First-principles data

At the r2SCAN+D3(BJ) level, CuGeO₃ (copper germanate) in R3c shows a density of states within about 0.2 eV of the Fermi level of 0.418 states/eV per atom, a spin polarisation near the Fermi level of -100 % and a largest spin moment on one atom of 0.660 μB.

At the r2SCAN+SOC level, PdNiSi₂ in P2₁/m (at 6 GPa) shows a density of states within about 0.2 eV of the Fermi level of 0.291 states/eV per atom.

At the DFT-LDA level, CoZn₆Pd in P4/mmm (at 5 GPa) shows a density of states within about 0.2 eV of the Fermi level of 0.491 states/eV per atom.

According to r2SCAN meta-GGA, AgScInAl in Pmmm (+0.75% uniaxial strain along [010]) has a density of states within about 0.2 eV of the Fermi level of 0.493 states/eV per atom, a mean Fermi velocity of 6.516 10⁵ m/s, an energy relative to the unstrained cell of 0.328 meV/atom and a uniaxial stress, positive in tension of 0.818 GPa.